orthorhombic BaSc<sub>2</sub>S<sub>4</sub> (Cmcm, orthorhombic) by r²SCAN -> u<sub>rms</sub>(Ba) along a at 298 K 0.079 Å, u<sub>rms</sub>(Ba) along b at 298 K 0.103 Å, rms displacement of Ba along c at 298 K 0.101 Å, u<sub>rms</sub>(Sc) along a at 298 K 0.092 Å, u<sub>rms</sub>(Sc) along b at 298 K 0.089 Å, rms displacement of Sc along c at 298 K 0.085 Å
orthorhombic CuMnVS<sub>4</sub> (Imma, orthorhombic) by r²SCAN -> u<sub>rms</sub>(Cu) along a at 298 K 0.094 Å, u<sub>rms</sub>(Cu) along b at 298 K 0.094 Å, rms displacement of Cu along c at 298 K 0.093 Å, u<sub>rms</sub>(Mn) along a at 298 K 0.082 Å, u<sub>rms</sub>(Mn) along b at 298 K 0.079 Å, rms displacement of Mn along c at 298 K 0.080 Å
In2SnS (I-42d) by r2SCAN+rVV10 -> rms displacement of In along c at 298 K 0.138 Å, u<sub>rms</sub> of In perpendicular to c at 298 K 0.135 Å, rms displacement of Sn along c at 298 K 0.137 Å, u<sub>rms</sub> of Sn perpendicular to c at 298 K 0.130 Å, rms displacement of S along c at 298 K 0.120 Å, u<sub>rms</sub> of S perpendicular to c at 298 K 0.117 Å
double perovskite Ca<sub>2</sub>ScOsO<sub>6</sub> by r²SCAN -> u<sub>rms</sub>(Os) along a at 298 K 0.050 Å, u<sub>rms</sub>(Os) along b at 298 K 0.049 Å, rms displacement of Os along c at 298 K 0.050 Å, u<sub>rms</sub>(O) along a at 298 K 0.078 Å, u<sub>rms</sub>(O) along b at 298 K 0.079 Å, rms displacement of O along c at 298 K 0.080 Å
orthorhombic CaFeGaO<sub>4</sub> (Cmcm, orthorhombic) by r2SCAN+U -> u<sub>rms</sub>(Ga) along a at 298 K 0.081 Å, u<sub>rms</sub>(Ga) along b at 298 K 0.074 Å, rms displacement of Ga along c at 298 K 0.080 Å, u<sub>rms</sub>(O) along a at 298 K 0.096 Å, u<sub>rms</sub>(O) along b at 298 K 0.085 Å, rms displacement of O along c at 298 K 0.087 Å
orthorhombic TaW<sub>3</sub> (Immm, orthorhombic) by r²SCAN -> u<sub>rms</sub>(Ta) along a at 298 K 0.047 Å, u<sub>rms</sub>(Ta) along b at 298 K 0.047 Å, rms displacement of Ta along c at 298 K 0.048 Å, u<sub>rms</sub>(W) along a at 298 K 0.047 Å, u<sub>rms</sub>(W) along b at 298 K 0.047 Å, rms displacement of W along c at 298 K 0.047 Å
monoclinic K<sub>2</sub>CrH<sub>2</sub>F<sub>8</sub> (P2<sub>1</sub>/c, monoclinic) by r2SCAN+U -> u<sub>rms</sub>(K) along a at 298 K 0.150 Å, u<sub>rms</sub>(K) along b at 298 K 0.137 Å, rms displacement of K along c at 298 K 0.156 Å, u<sub>rms</sub>(Cr) along a at 298 K 0.111 Å, u<sub>rms</sub>(Cr) along b at 298 K 0.113 Å, rms displacement of Cr along c at 298 K 0.131 Å
monoclinic CaBe(PO<sub>4</sub>)F (P2<sub>1</sub>/c, monoclinic) by r²SCAN -> u<sub>rms</sub>(P) along a at 298 K 0.070 Å, u<sub>rms</sub>(P) along b at 298 K 0.063 Å, rms displacement of P along c at 298 K 0.059 Å, u<sub>rms</sub>(O) along a at 298 K 0.088 Å, u<sub>rms</sub>(O) along b at 298 K 0.085 Å, rms displacement of O along c at 298 K 0.082 Å
Y3AgSiS7 (P63) by r²SCAN -> rms displacement of Ag along c at 298 K 0.126 Å, u<sub>rms</sub> of Ag perpendicular to c at 298 K 0.096 Å, rms displacement of Y along c at 298 K 0.092 Å, u<sub>rms</sub> of Y perpendicular to c at 298 K 0.090 Å, rms displacement of Si along c at 298 K 0.072 Å, u<sub>rms</sub> of Si perpendicular to c at 298 K 0.084 Å
double perovskite Ca<sub>2</sub>CoTeO<sub>6</sub> by r2SCAN+U -> u<sub>rms</sub>(Te) along a at 298 K 0.055 Å, u<sub>rms</sub>(Te) along b at 298 K 0.054 Å, rms displacement of Te along c at 298 K 0.055 Å, u<sub>rms</sub>(O) along a at 298 K 0.082 Å, u<sub>rms</sub>(O) along b at 298 K 0.083 Å, rms displacement of O along c at 298 K 0.084 Å
tetragonal CsAuI<sub>3</sub> perovskite by r2SCAN+rVV10 -> rms displacement of Cs along c at 298 K 0.222 Å, u<sub>rms</sub> of Cs perpendicular to c at 298 K 0.209 Å, rms displacement of Au along c at 298 K 0.135 Å, u<sub>rms</sub> of Au perpendicular to c at 298 K 0.140 Å, rms displacement of I along c at 298 K 0.188 Å, u<sub>rms</sub> of I perpendicular to c at 298 K 0.178 Å
K2IrCl5·H2O (Pnma) by r²SCAN -> u<sub>rms</sub>(Cl) along a at 298 K 0.171 Å, u<sub>rms</sub>(Cl) along b at 298 K 0.161 Å, rms displacement of Cl along c at 298 K 0.160 Å
alpha-BaZn<sub>2</sub>As<sub>2</sub> by r²SCAN -> u<sub>rms</sub>(Ba) along a at 298 K 0.119 Å, u<sub>rms</sub>(Ba) along b at 298 K 0.096 Å, rms displacement of Ba along c at 298 K 0.098 Å, u<sub>rms</sub>(Zn) along a at 298 K 0.106 Å, u<sub>rms</sub>(Zn) along b at 298 K 0.104 Å, rms displacement of Zn along c at 298 K 0.103 Å
rhombohedral Mn<sub>2</sub>FeCr<sub>3</sub>O<sub>8</sub> (R-3m, rhombohedral) by r2SCAN+U -> rms displacement of O along c at 298 K 0.071 Å, u<sub>rms</sub> of O perpendicular to c at 298 K 0.070 Å
LiGaCl4 (P21/c) by r²SCAN -> u<sub>rms</sub>(Li) along a at 298 K 0.197 Å, u<sub>rms</sub>(Li) along b at 298 K 0.246 Å, rms displacement of Li along c at 298 K 0.220 Å, u<sub>rms</sub>(Ga) along a at 298 K 0.141 Å, u<sub>rms</sub>(Ga) along b at 298 K 0.184 Å, rms displacement of Ga along c at 298 K 0.156 Å
orthorhombic NbPt<sub>2</sub> (Immm, orthorhombic) by r²SCAN -> u<sub>rms</sub>(Nb) along a at 298 K 0.065 Å, u<sub>rms</sub>(Nb) along b at 298 K 0.055 Å, rms displacement of Nb along c at 298 K 0.060 Å, u<sub>rms</sub>(Pt) along a at 298 K 0.064 Å, u<sub>rms</sub>(Pt) along b at 298 K 0.060 Å, rms displacement of Pt along c at 298 K 0.058 Å